We ran DFT-HSE06 on the complex formed by Ca at the Hf position and Nb at the Hf position (Ca_Hf–Nb_Hf) in m-HfO₂ (charge 0, spin 1/2, about C1 symmetry, nucleus: O with 3 Hf at 2.04 to 2.16 Å, 2.61 Å from the atom with the most spin) (remark: this charge is never the stable one) and found that its smallest-magnitude principal value of the ¹⁷O hyperfine tensor is -0.21 MHz, its principal component of A(¹⁷O) with the second-largest magnitude is -0.73 MHz, its principal component of A(¹⁷O) with the largest absolute value is -46.3 MHz and its core contribution to the ¹⁷O Fermi contact term is 12.9 MHz.